First-principles data

* bare Mo(110), surface Mo atom (bonded to 10 Mo, and to O of the adsorbate; 0.1 Å above the adsorbate-free surface's top heavy atom; one of 6 alike) beside reacted H2O2 (split into 2 × OH (on Mo)), coverage 0.89 per nm²: RPBE ΔSCF on r2SCAN+rVV10 geometries (remark: other products may be lower) binding energy E_b of the molybdenum 3d5/2 level with respect to the Fermi energy after calibration to one experimental line 227.81 eV, binding energy offset of the molybdenum 3d5/2 photoemission peak from the substrate's own peak -0.09 eV